First-principles data

Task: estimate the r²SCAN+rVV10 shifted to the HSE06 gap result for C<sub>10</sub>H<sub>5</sub>FO<sub>3</sub> (P-1).
Answer: refractive index at 589 nm for light polarized at 45° to b 1.56, refractive index at 589 nm for light polarized at 49° to b 2.01 and refractive index at 589 nm for light polarized at 48° to a 2.48